Simulation summary

α-zirconium [P6_3/mmc]; GGA-PBEsol; N(E) within ~0.2 eV of E_F: 1.022 states/eV per atom; average band velocity magnitude at E_F: 3.338 10⁵ m/s
ReS4W [P-6m2]; LDA; N(E) within ~0.2 eV of E_F: 0.534 states/eV per atom
Ru6Ge2Si [P-6]; GGA-PBEsol; N(E) within ~0.2 eV of E_F: 0.801 states/eV per atom
PdSi2Ti [Pmn2_1], [001] axis strained uniaxially by +1%; GGA-PBEsol; N(E) within ~0.2 eV of E_F: 0.418 states/eV per atom; energy relative to the unstrained structure: 0.846 meV atom⁻¹; uniaxial stress (tension positive): 2.032 GPa
Sb3ScSeTe2 [R3m], -1% isotropic strain within the (10-10) plane; GGA-PBE (remark: doubtful); N(E) within ~0.2 eV of E_F: 0.163 states/eV per atom
Al3As4In [P2/m], under an applied pressure of 2.5 GPa; GGA-PBEsol; N(E) within ~0.2 eV of E_F: 0.275 states/eV per atom
niobium disulphide (NbS2) [P-3m1]; MS2; N(E) within ~0.2 eV of E_F: 0.528 states/eV per atom; average band velocity magnitude at E_F: 4.945 10⁵ m/s
C2Ge5Si [R3m], biaxially strained by +2% in the (0001) plane, cell otherwise fixed; GGA-PBE (remark: doubtful); N(E) within ~0.2 eV of E_F: 0.059 states/eV per atom
W4Ag3 [Fmm2], -4.5% uniaxial strain along [001]; RPBE; N(E) within ~0.2 eV of E_F: 0.603 states/eV per atom
Te4TiZr, atomically thin sheet; GGA-PBEsol; N(E) within ~0.2 eV of E_F: 0.419 states/eV per atom
Se3Sn2TeZn2 [P4/mmm]; LDA; N(E) within ~0.2 eV of E_F: 0.219 states/eV per atom
MoNaOS [R3m]; r²SCAN+D3(BJ)-ATM; N(E) within ~0.2 eV of E_F: 0.388 states/eV per atom; average band velocity magnitude at E_F: 4.722 10⁵ m/s
hcp yttrium [P6_3/mmc]; r²SCAN; N(E) within ~0.2 eV of E_F: 1.790 states/eV per atom
MoNbW [P3m1], under an applied pressure of 2 GPa; GGA-PBEsol; N(E) within ~0.2 eV of E_F: 0.484 states/eV per atom; average band velocity magnitude at E_F: 8.042 10⁵ m/s
AsNiSe3 [C2/m], strained +4.5% in shear between [100] and [010]; rev-vdW-DF2; N(E) within ~0.2 eV of E_F: 0.594 states/eV per atom; energy relative to the unstrained structure: 1.060 meV atom⁻¹; stress in shear: 0.340 GPa
HfSe3TeZr, atomically thin sheet; RPBE (remark: doubtful); N(E) within ~0.2 eV of E_F: 0.128 states/eV per atom
GePb5Sn2 [Pmm2], +1% isotropic strain within the (001) plane; LDA; N(E) within ~0.2 eV of E_F: 0.220 states/eV per atom
Hf2CoPt3Si4 [P-4m2], +4.5% biaxial strain in the (001) plane; LDA; N(E) within ~0.2 eV of E_F: 0.582 states/eV per atom; spin polarisation near the Fermi level: -11.58 %; maximum atom-resolved spin moment: 0.684 Bohr magnetons
TiWRu3Ni3 [Pmm2]; GGA-PBE; N(E) within ~0.2 eV of E_F: 0.964 states/eV per atom
Li2PbNP [P4/mmm], on the lattice of Li2PbNAs; PBE+D3(BJ); N(E) within ~0.2 eV of E_F: 0.520 states/eV per atom
GaIn2Lu [P4/mmm], [100] axis strained uniaxially by -0.8%; RPBE; N(E) within ~0.2 eV of E_F: 0.406 states/eV per atom; average band velocity magnitude at E_F: 7.612 10⁵ m/s; uniaxial stress (tension positive): -0.495 GPa
LiPt [Pm-3m]; GGA-PBEsol; N(E) within ~0.2 eV of E_F: 0.350 states/eV per atom; average band velocity magnitude at E_F: 9.902 10⁵ m/s
CrW4 [R-3m], -3% isotropic strain within the (11-20) plane; r²SCAN; N(E) within ~0.2 eV of E_F: 0.476 states/eV per atom; energy relative to the unstrained structure: 50.19 meV atom⁻¹; half-trace of the in-plane stress tensor (compression negative): -18.72 GPa
HfMoN2Ru2 [P4mm]; r²SCAN; N(E) within ~0.2 eV of E_F: 0.727 states/eV per atom
manganese(II) telluride (MnTe) [P6_3/mmc]; GGA-PBE (remark: doubtful); N(E) within ~0.2 eV of E_F: 0.358 states/eV per atom
Al2CGeMg [P3m1], under an applied pressure of 3 GPa; WC; N(E) within ~0.2 eV of E_F: 0.162 states/eV per atom
CoNiAl2 [P4/mmm], -1.2% biaxial strain in the (110) plane; GGA-PBE; N(E) within ~0.2 eV of E_F: 0.603 states/eV per atom; average band velocity magnitude at E_F: 4.060 10⁵ m/s; spin polarisation near the Fermi level: 1.52 %; maximum atom-resolved spin moment: 0.403 Bohr magnetons; energy relative to the unstrained structure: 1.197 meV atom⁻¹; half-trace of the in-plane stress tensor (compression negative): -1.161 GPa
CuFeRe2 [Pmm2], [001] axis strained uniaxially by -2.4%; GGA-PBE; N(E) within ~0.2 eV of E_F: 0.783 states/eV per atom; average band velocity magnitude at E_F: 3.663 10⁵ m/s; spin polarisation near the Fermi level: -6.73 %; maximum atom-resolved spin moment: 1.597 Bohr magnetons; energy relative to the unstrained structure: 7.552 meV atom⁻¹; uniaxial stress (tension positive): -7.376 GPa
Co3Fe2Ni3 [P-4m2]; MS2; N(E) within ~0.2 eV of E_F: 0.505 states/eV per atom; spin polarisation near the Fermi level: -42.17 %; maximum atom-resolved spin moment: 2.882 Bohr magnetons
MnFePtPd [Cmmm]; LDA; N(E) within ~0.2 eV of E_F: 1.064 states/eV per atom; spin polarisation near the Fermi level: -36.98 %; maximum atom-resolved spin moment: 3.418 Bohr magnetons
Mo3Ni [Pm-3m]; SCAN; N(E) within ~0.2 eV of E_F: 0.774 states/eV per atom; average band velocity magnitude at E_F: 5.378 10⁵ m/s
BiVC2 [P3m1]; PBE+D3(BJ); N(E) within ~0.2 eV of E_F: 0.492 states/eV per atom